Simulation summary

HSE06+D3 gives AlGaS2F2 (Pm) a GaSF–AlSF mixing energy (P3m1 endmembers as reference) of 0.270 meV atom⁻¹.
r2SCAN predicts that Hf3Ta2AlC2 (Cm, monoclinic) has a cell volume per atom of 16 Å³/atom.
PBEsol+D3(BJ) gives a silver-on-zinc substitution (AgZn) in zinc-blende ZnS (F-43m, cubic) (sublattice concentration 1/27) (remark: doubtful) a net spin magnetisation per cell of 0.247 μB and a highest spin moment of any atom of 0.042 μB.
PBEsol predicts that the neutral rhodium self-interstitial (Rh_{i}) in Sr2RhPt3Si4 (P-4m2, tetragonal) (cell size N_atoms = 30) has an electronic density of states near the Fermi level (within about 0.4 eV) of 0.466 states/eV per atom.